DFT results

formula & space group & system & functional & remark & result \\
\hline
HfZrO₄ & Pc & V_O–V_O complex, on the O site with 2 Hf + 2 Zr neighbours at a mean 2.19 Å and the O site with 2 Hf + 2 Zr neighbours at a mean 2.19 Å, net spin 0 μB at charge 0 and 1 μB at charge -1, in a metastable form at charge 0 & DFT-HSE06 & one charge is never the lowest (negative U); the host also self-traps holes; such energies were too low in their lab check & vertical emission energy for recombination of a valence band hole with the defect in charge state -1 4.25 eV \\
AlHF adsorbed on Al-terminated NiAl(100) & - & - & RPBE//rev-vdW-DF2 & the same calculation in rev-vdW-DF2 missed its lab check & formation energy from bulk Al and gaseous HF -2.36 eV \\
wurtzite Zn₀.₆₇Mg₀.₃₃O(0001) capacitor with Ti-terminated TiB₂(0001) electrodes under short-circuit boundary conditions & - & 8 cation planes thick, ordered alloy with zigzag chains of the rarer cation, AlB2-type TiB2 strained to fit the film, single domain & PBEsol with a finer k-mesh on r²SCAN+rVV10 geometries & the same calculation in HSE06 missed its lab check; the electrode is strained by up to 7.3%; an interface reacted; carriers spilled into the film in r2SCAN+rVV10, so barriers and fields reflect a pinned band edge, not the interface & electron barrier Φe at the interface with negative bound polarization charge -1.30 eV; φBn at the interface where P points from the film into the electrode 0.10 eV; hole SBH at the interface on the tail side of the polarization vector 2.88 eV; depth of the valence-band maximum below the electrode Fermi level (P toward the interface) 1.49 eV \\
hydroxylated monoclinic ZrO₂ (001) facet with 7.5 μ-OH groups per nm² & - & N atom (in C6H18HfN3; bonded to 2 C and Hf; one of 2 alike) of the adsorbed product of the step O-H* + Hf(NMe2)4 → O-Hf(NMe2)3* + HNMe2, coverage 0.93 per nm² & HSE06 ΔSCF on r²SCAN+rVV10 geometries & not checked against measurements; the product may have lower forms & core-level shift (CLS) of N 1s referenced to the N atom with 2 C and one Hf as nearest neighbors in an isolated Hf(NMe2)4 molecule -0.67 eV \\